{"formula": "AlScY2N4", "sg": "Pmm2, orthorhombic", "xc": "PET-OMAD-S (machine-learned potential)", "volume [Å³/atom]": 14}
{"formula": "AgCu2Co", "sg": "P2/m, monoclinic", "xc": "EAM (force field)", "volume [Å³/atom]": 13}
{"formula": "SiNbN2", "sg": "P3m1, trigonal", "xc": "MACE-MPA-0 (machine-learned potential)", "volume [Å³/atom]": 11}
{"formula": "trigonal Sb2Ge2Te5", "xc": "rev-vdW-DF2", "volume [Å³/atom]": 30}
{"formula": "NbZr2Hf2C3N2", "sg": "Imm2, orthorhombic", "case": "under biaxial strain of -3% in the (100) plane", "xc": "DFT-r2SCAN", "volume [Å³/atom]": 12}
{"formula": "CoSi", "sg": "P6_3/mmc, hexagonal", "xc": "SevenNet-l3i5 (machine-learned potential)", "volume [Å³/atom]": 13}
{"formula": "GeSi15", "sg": "Amm2, orthorhombic", "xc": "PET-OMAD-S (machine-learned potential)", "volume [Å³/atom]": 20}
{"formula": "RbSnBr3", "sg": "Pm-3m", "case": "+0.5% biaxial strain in the (111) plane", "xc": "PET-MAD-S 1.6+D3(BJ) (machine-learned potential)", "volume [Å³/atom]": 38}
{"formula": "CuMo", "sg": "P4/nmm, tetragonal", "xc": "PET-OMat-S (machine-learned potential)", "volume [Å³/atom]": 14}
{"formula": "Pb2ScKO6", "sg": "Amm2, orthorhombic", "case": "under 8 GPa", "xc": "DFT-PBEsol", "volume [Å³/atom]": 14}
{"formula": "Ga5P2As2Sb", "sg": "I-4m2, tetragonal", "xc": "PET-OMAD-S (machine-learned potential)", "volume [Å³/atom]": 23}
{"formula": "Cs2PdI6", "sg": "I4/mmm", "case": "-1% biaxial strain in the (001) plane", "xc": "DFT-PBEsol", "volume [Å³/atom]": 38}
{"formula": "Fe3CoNi3", "sg": "Cm", "xc": "EAM (force field)", "volume [Å³/atom]": 11}
{"formula": "Al6Cu2Ir", "sg": "P2/m, monoclinic", "case": "under 4 GPa", "xc": "DFT-r2SCAN", "volume [Å³/atom]": 16}
{"formula": "SnGeSi2O8", "sg": "Pm, monoclinic", "case": "under biaxial strain of +2% in the (001) plane", "xc": "MACE-MPA-0 (machine-learned potential)", "volume [Å³/atom]": 10}
{"formula": "WSTe", "sg": "P3m1, trigonal", "xc": "PBE+D3(BJ)", "volume [Å³/atom]": 21}